gas-phase diatomic InI dissociating to In + I
functional: PBE0-D3(BJ)//ωB97X-D3(BJ)
remark: not checked against measurements
BDE(0 K): 3.24 eV

F atom loss from gaseous IrO2F to form IrO2
functional: PBE0-D3(BJ)//ωB97X-D3(BJ)
remark: not checked against measurements
BDE(0 K): 4.01 eV

gas-phase diatomic MgS dissociating to Mg + S
functional: ωB97M-V//ωB97X-D3(BJ)
remark: not checked against measurements
BDE(0 K): 1.96 eV

Cl atom loss from gaseous PtCl3 to form PtCl2
functional: PBE0-D3(BJ)//ωB97X-D3(BJ)
remark: not checked against measurements
BDE(0 K): 1.92 eV

gas-phase dissociation TaCl3(NMe2) → TaCl3 + NMe2
functional: B2GP-PLYP-D3(BJ)//ωB97X-D3(BJ)
remark: not checked against measurements; a ground state's spin is unsure
BDE(0 K): 3.95 eV

gas-phase dissociation TiCl2(OMe)2 → TiCl(OMe)2 + Cl
functional: ωB97M-V//ωB97X-D3(BJ)
remark: not checked against measurements
BDE(0 K): 3.97 eV

gas-phase dissociation Mo(MeCp)(CO)2(NO) → Mo(CO)2(NO) + MeCp
functional: PBE0-D3(BJ)//ωB97X-D3(BJ)
remark: not checked against measurements; the double hybrid and the other functionals disagree
BDE(0 K): 4.90 eV

gas-phase dissociation SiCl2(NMe2) → SiCl(NMe2) + Cl
functional: PBE0-D3(BJ)//ωB97X-D3(BJ)
remark: not checked against measurements
BDE(0 K): 2.83 eV

gas-phase dissociation Ru(EtCp)(dmpd) → Ru(EtCp) + dmpd, dmpd: 2,4-dimethylpentadienyl
functional: PBE0-D3(BJ)//ωB97X-D3(BJ)
remark: not checked against measurements
BDE(0 K): 5.10 eV

gas-phase dissociation WCl5(OEt) → WCl4(OEt) + Cl
functional: r2SCAN-D4//ωB97X-D3(BJ)
remark: not checked against measurements
BDE(0 K): 2.66 eV

gas-phase dissociation AlH3(thf) → AlH2(thf) + H, thf: tetrahydrofuran
functional: ωB97M-V//ωB97X-D3(BJ)
remark: not checked against measurements
BDE(0 K): 3.80 eV

Cl atom loss from gaseous GaCl3(OH2) to form GaCl2(OH2)
functional: B2GP-PLYP-D3(BJ)//ωB97X-D3(BJ)
remark: not checked against measurements
BDE(0 K): 4.32 eV